Al₃PAsSb (Cm, No. 8), point defect V_Al× (next to 1 As, 1 P and 2 Sb), 54-atom supercell, referenced to the pure elements by RPBE+D3 (remark: doubtful: it includes the strain energy of another functional's geometry) => formation energy 2.57 eV
β-FeB (Pnma), Co substituting for Fe, 12.5% Co by r²SCAN => density of states within about 0.4 eV of the Fermi level 0.596 states/eV per atom, spin polarisation near the Fermi level -34.31 %, net spin moment of the cell 13.5 μB, largest spin moment on one atom 2.018 μB
Mn₉Cu₃CN₂ (P-3m1, No. 164) by PBE => net magnetic moment 1.16 μB/atom
Sr₂Ag₂AsPb(11-20) (P-6m2, No. 187), 7.1-Å-thick slab by PBE+D3(BJ) => surface energy 0.95 J/m2
GeBiSbTe₄ (P2₁/m, No. 11), atomically thin sheet, N = 2 layers by HSE06@PBE => calculated smallest direct gap 0.799 eV; vs measured: bulk GeBiSbTe4 (trigonal, R-3m): band gap = 0.2 eV
LiPdAgIn (F-43m, No. 216) by PBEsol => formation energy -0.40 eV/atom
SnSTe (P3m1, No. 156) by r2SCAN+rVV10 => calculated band gap 0.00 eV
ordered Mg₀.₅Zn₀.₅O (R-3m, No. 166), point defect Liᵢ×, 28-atom supercell, referenced to the pure elements by PBE (remark: doubtful: it includes the strain energy of another functional's geometry) => formation energy 3.14 eV